{"formula": "freestanding ZrO2 membrane with (001) faces and 6 cation layers, derived from the monoclinic P21/c polymorph", "case": "with 2 adsorbed H2O per face in a 27 Å² surface unit cell", "xc": "one-shot HSE06 on r2SCAN+rVV10 orbitals and geometries", "remark": "not checked against measurements; sensitive to the arrangement of H; the k-mesh can miss a band edge", "ionisation energy (mean of both faces) [eV]": 7.21, "electron affinity (mean of both faces) [eV]": 1.79, "theoretical band gap (counting any surface states) [eV]": 5.41}
{"formula": "a free-standing (101) film of 5 cation layers cut from tetragonal (P42/nmc) HfO2", "case": "indexed on a 3.6 × 3.6 × 5.2 Å cell, with 1 H2O taken up on each face per 45 Å² cell", "xc": "r2SCAN+rVV10", "remark": "the same calculation in HSE06 missed its lab check; sensitive to the arrangement of H; the k-mesh can miss a band edge", "ionisation energy (from the bulk band edge, mean of both faces) [eV]": 7.23}
{"formula": "a free-standing (001) film of 12 cation layers cut from polar orthorhombic (Pca21) Hf0.5Zr0.5O2", "case": "polar axis c, Hf and Zr in alternate planes, with 1 × (F⁻ added on the positive face and O replaced by F on the negative face) per 26 Å² cell", "xc": "one-shot HSE06 on r2SCAN+rVV10 orbitals and geometries", "remark": "not checked against measurements; the k-mesh can miss a band edge", "ionisation energy (polarization's positive face) [eV]": 7.61, "ionisation energy (polarization's negative face) [eV]": 8.07, "electron affinity (polarization's positive face) [eV]": 2.26, "electron affinity (polarization's negative face) [eV]": 2.72, "theoretical band gap (counting any surface states) [eV]": 5.34}